Task: estimate the r²SCAN result for ordered Ge0.25Si0.75C (space group Pmm2).
Answer: electronic density of states near the Fermi level (within about 0.2 eV) 0.159 states/eV per atom

Q: What does GGA-PBEsol give for B27 TiSi (+3% strain along [100], no Poisson relaxation)?
A: The electronic density of states near the Fermi level (within about 0.2 eV) is 0.322 states/eV per atom, the E(ε) − E(0) is 8.579 meV/atom and the σ_uniaxial (tensile > 0) is 6.418 GPa.

Task: estimate the GGA-PBE result for IrCo3 (space group Cmc21) (+1.6% biaxial strain in the (001) plane).
Answer: electronic density of states near the Fermi level (within about 0.2 eV) 1.109 states/eV per atom, spin polarization around the Fermi energy -29.39 %, largest local magnetic moment (spin contribution) 1.780 μ_B, E(ε) − E(0) 7.495 meV/atom and mean biaxial stress (tension positive) 6.491 GPa

Task: estimate the GGA-PBE result for intermetallic PdAu (space group R-3m) (remark: doubtful).
Answer: electronic density of states near the Fermi level (within about 0.2 eV) 0.678 states/eV per atom

Task: estimate the r²SCAN result for siderite (FeCO3) (biaxial ε_∥ = +1%, (11-20) plane).
Answer: electronic density of states near the Fermi level (within about 0.2 eV) 0.827 states/eV per atom, spin polarization around the Fermi energy -100 % and largest local magnetic moment (spin contribution) 3.673 μ_B
In the lab, unstrained FeCO3 (calcite type, R-3c) shows an ordered moment of 5 μB (for Fe, neutron diffraction).

Q: What does GGA-PBEsol give for ordered Sn0.3Ge0.6Si0.1 (space group R3m) (biaxial ε_∥ = +0.5%, (0001) plane)?
A: The electronic density of states near the Fermi level (within about 0.2 eV) is 0.053 states/eV per atom, the E(ε) − E(0) is 0.428 meV/atom and the mean biaxial stress (tension positive) is 0.661 GPa.

Task: estimate the GGA-PBE result for a two-dimensional crystal of AuSb (gold antimonide).
Answer: electronic density of states near the Fermi level (within about 0.2 eV) 0.751 states/eV per atom

Q: What does GGA-PBEsol give for intermetallic MnRu3 (space group P4/mmm) (using the MnFe3 cell parameters)?
A: The electronic density of states near the Fermi level (within about 0.2 eV) is 1.169 states/eV per atom, the mean Fermi velocity ⟨v_F⟩ is 3.411 10⁵ m/s, the spin polarization around the Fermi energy is 17.14 %, the largest local magnetic moment (spin contribution) is 1.836 μ_B, the ħω_p (directional average) is 7.860 eV and the ħω_p,ab is 8.114 eV.

Q: What does LDA give for NbTiCSi (space group R3m) (external pressure of 6 GPa)?
A: The electronic density of states near the Fermi level (within about 0.2 eV) is 0.588 states/eV per atom and the mean Fermi velocity ⟨v_F⟩ is 4.216 10⁵ m/s.

Task: estimate the GGA-PBEsol result for CaCuP (calcium copper phosphide) (space group P6_3/mmc) (biaxial ε_∥ = +0.75%, (0001) plane).
Answer: electronic density of states near the Fermi level (within about 0.2 eV) 0.074 states/eV per atom, E(ε) − E(0) 1.266 meV/atom and mean biaxial stress (tension positive) 1.616 GPa

Q: What does SCAN give for MgIn3 (space group Pm-3m)?
A: The electronic density of states near the Fermi level (within about 0.2 eV) is 0.345 states/eV per atom and the mean Fermi velocity ⟨v_F⟩ is 13.55 10⁵ m/s.

Task: estimate the r²SCAN result for CsCl-type AuMg.
Answer: electronic density of states near the Fermi level (within about 0.2 eV) 0.268 states/eV per atom, mean Fermi velocity ⟨v_F⟩ 14.07 10⁵ m/s, G_VRH 33.23 GPa, isotropic Young's modulus in the Voigt–Reuss–Hill (VRH) scheme 89.12 GPa, C11 112.9 GPa and C12 83.51 GPa

Task: estimate the LDA result for CoPt2NiSi4 (cobalt platinum nickel silicide) (space group Pm).
Answer: electronic density of states near the Fermi level (within about 0.2 eV) 0.307 states/eV per atom

Q: What does GGA-PBEsol give for intermetallic Ag5CuSn2 (space group Pmm2) (biaxial ε_∥ = -1.5%, (001) plane)?
A: The electronic density of states near the Fermi level (within about 0.2 eV) is 0.286 states/eV per atom and the mean biaxial stress (tension positive) is -1.714 GPa.

Task: estimate the GGA-PBEsol result for Pb2CoZnS4 (lead cobalt zinc sulfide) (space group P4/mmm) (external pressure of 2 GPa).
Answer: electronic density of states near the Fermi level (within about 0.2 eV) 0.567 states/eV per atom, spin polarization around the Fermi energy -71.97 % and largest local magnetic moment (spin contribution) 1.295 μ_B

Q: What does PBE+D3(BJ) give for NbSTe (space group R3m)?
A: The electronic density of states near the Fermi level (within about 0.2 eV) is 0.828 states/eV per atom and the mean Fermi velocity ⟨v_F⟩ is 3.279 10⁵ m/s.

Q: What does GGA-PBEsol give for Zr2TiPdSi4 (zirconium titanium palladium silicide) (space group Pm)?
A: The electronic density of states near the Fermi level (within about 0.2 eV) is 0.392 states/eV per atom.

Q: What does LDA give for WVGe2Si2 (space group P4/mmm)?
A: The electronic density of states near the Fermi level (within about 0.2 eV) is 0.353 states/eV per atom.

Q: What does GGA-PBEsol give for TiNiSi4 (titanium nickel silicide) (space group F222) (external pressure of 10 GPa)?
A: The electronic density of states near the Fermi level (within about 0.2 eV) is 0.547 states/eV per atom.

Q: What does PW91 give for intermetallic AgAl (space group P2_13)?
A: The electronic density of states near the Fermi level (within about 0.2 eV) is 0.245 states/eV per atom.

Q: What does r²SCAN give for Cu5NiSn2 (space group Pmm2)?
A: The electronic density of states near the Fermi level (within about 0.2 eV) is 0.334 states/eV per atom.

Task: estimate the GGA-PBE result for La2FeCoSi2 (lanthanum iron cobalt silicide) (space group P-4m2) (biaxial ε_∥ = -1.5%, (001) plane) (remark: doubtful: the average over energy may be far from the value at the Fermi level itself, and can even change the other way).
Answer: electronic density of states near the Fermi level (within about 0.2 eV) 0.495 states/eV per atom

Task: estimate the GGA-PBE result for beta′-AgMg (external pressure of 12 GPa).
Answer: electronic density of states near the Fermi level (within about 0.2 eV) 0.269 states/eV per atom and mean Fermi velocity ⟨v_F⟩ 13.05 10⁵ m/s

Task: estimate the revTPSS result for Mg3Sb2As2P2 (space group Cmm2) (+0.5% strain applied along the [010] axis).
Answer: electronic density of states near the Fermi level (within about 0.2 eV) 0.249 states/eV per atom

Q: What does optB88-vdW give for Hf4CN3 (space group C2/m)?
A: The electronic density of states near the Fermi level (within about 0.2 eV) is 0.270 states/eV per atom.

Q: What does GGA-PBEsol give for MgY2C2 (magnesium yttrium carbide) (space group P-6m2) (remark: doubtful)?
A: The electronic density of states near the Fermi level (within about 0.2 eV) is 0.123 states/eV per atom.

Q: What does GGA-PBE give for intermetallic BeCo (space group Pm-3m)?
A: The electronic density of states near the Fermi level (within about 0.2 eV) is 0.953 states/eV per atom, the mean Fermi velocity ⟨v_F⟩ is 3.470 10⁵ m/s and the largest local magnetic moment (spin contribution) is 0.368 μ_B.

Task: estimate the RPBE result for TaNbC (space group P3m1).
Answer: electronic density of states near the Fermi level (within about 0.2 eV) 0.284 states/eV per atom and mean Fermi velocity ⟨v_F⟩ 3.443 10⁵ m/s

Q: What does GGA-PBEsol give for intermetallic Cu2CoSn (space group Fm-3m)?
A: The electronic density of states near the Fermi level (within about 0.2 eV) is 0.785 states/eV per atom, the mean Fermi velocity ⟨v_F⟩ is 3.882 10⁵ m/s, the spin polarization around the Fermi energy is -41.42 % and the largest local magnetic moment (spin contribution) is 0.802 μ_B.

Q: What does GGA-PBEsol give for ordered Ba0.25Ca0.75 (space group Fm-3m) (remark: doubtful)?
A: The electronic density of states near the Fermi level (within about 0.2 eV) is 1.496 states/eV per atom and the mean Fermi velocity ⟨v_F⟩ is 2.112 10⁵ m/s.

Task: estimate the LDA result for PbGe2C (space group P3m1) (external pressure of 1.5 GPa).
Answer: electronic density of states near the Fermi level (within about 0.2 eV) 0.455 states/eV per atom

Task: estimate the r²SCAN result for RuPdGe2 (ruthenium palladium germanide) (space group P2_1) (remark: doubtful).
Answer: electronic density of states near the Fermi level (within about 0.2 eV) 0.144 states/eV per atom